MgCdZnSe3 (magnesium cadmium zinc selenide) (Imm2), neutral hydrogen in an interstitial position (H_{i}), 30-atom supercell
functional: GGA-PBEsol
max. displacement of host atoms: 0.202 Å

Ge8 S1 Se6 Te1 (P1), neutral tellurium interstitial (Te_{i}), 32-atom supercell
functional: GGA-PBEsol
max. displacement of host atoms: 2.274 Å